| Formula | Space group | System | Functional | Remark | Result | measured |
|---|---|---|---|---|---|---|
| CuPt-ordered GaP0.5As0.5 | - | V(Ga)× (next to 1 As and 3 P), 28-atom cell, μi = μi(pure element) | PBEsol | doubtful | formation energy 4.0 eV | - |
| CsCl-type CaTl | Pm-3m, no. 221 | H(i)×, 32-atom supercell | r2SCAN | - | largest shift of a host atom 0.286 Å | - |
| WC-type TaN | - | (11-20) facet, 8.9 Å thick layer | WC | doubtful: it includes the strain energy of another functional's geometry | surface energy 3.6 J/m² | - |
| baddeleyite-type HfO2 | - | - | GW (G₀W₀@PBE) | - | calculated band gap 5.6 eV | band gap = 6.0 eV (monoclinic, approximate) |
| FeMoSi2 | P21, no. 4 | (100) facet, 14.0 Å thick layer | PBEsol | - | mean distance to the nearest neighbour 2.340 Å; distance between the film's outermost nuclei 12.81 Å; shortest distance between two atoms 2.256 Å | - |
| ordered Mg0.75Zn0.25S | Pm-3m, no. 221 | V(S)× (next to 6 Mg), 32-atom cell, μi = μi(pure element) | PET-OMat-S+D3(BJ) (machine-learned potential) | - | formation energy 4.7 eV | - |
| WCr2P3 | P-6m2, no. 187 | (11-20) facet, 7.8 Å thick layer | MACE-MPA-0 (machine-learned potential) | - | surface energy 2.1 J/m² | - |
| Zr3Se2S4 | - | freestanding sheet | r2SCAN | - | calculated band gap 1.3 eV | - |
| ordered Hf0.4Zr0.6S2 | C2/m, no. 12 | freestanding sheet, 1L | r2SCAN+D3(BJ) | - | calculated band gap 1.5 eV | - |
| FeSb2 | Pnnm, no. 58 | (001) facet, 7.8 Å thick layer | PBEsol | doubtful | surface energy 1.3 J/m² | - |
| NiAs2 | P-1, no. 2 | - | PBEsol | - | lattice constant a 4.435 Å; lattice constant b 4.435 Å; lattice constant c 5.935 Å | - |
| LaYO3 | P3m1, no. 156 | (11-20) facet, 3.8 Å thick layer | HSE06@PBE | - | ionization energy 5.6 eV | - |